Calculated properties

N segregated at the Σ5 (210)[001] symmetric tilt grain boundary in bcc Mo, solute on the Mo site 0.5 Å away from the interface plane, boundary area of 0.89 nm² per solute atom
functional: r2SCAN
remark: this method missed its lab check; the solute relaxes over 1 Å off that site
segregation energy from interstitial solution in bulk molybdenum (negative when the solute is bound): -1.92 eV